First-principles data

1. La5Mg [P4/mmm]: r2SCAN meta-GGA volume-normalised absorption cross-section of a small spherical particle in water over 400–700 nm 16 μm²/μm³, volume-normalised absorption cross-section of a small spherical particle in water over 700–1350 nm 4.2 μm²/μm³